Crystal, Symmetry, System, Theory, Remark, Density of states N(E) averaged over approximately EF ± 0.2 eV [states/eV per atom]
SrIr2As2 (strontium iridium arsenide), "I4/mmm, tetragonal", "(100) surface, slab thickness = 6.1 Å", TM, -, 0.547
(100)-oriented intermetallic IrSn4 surface, "P4/nbm, tetragonal", slab thickness = 9.5 Å, r2SCAN, doubtful, 0.605
La2RhSe (lanthanum rhodium selenide), "R-3m, rhombohedral", "(11-20) surface, slab thickness = 8.2 Å", r2SCAN+SOC, "doubtful: the average over energy may be far from the value at the Fermi level itself, and can even change the other way", 0.686
intermetallic Sr2AuIn3, "Cm, monoclinic", -, mTASK, -, 0.407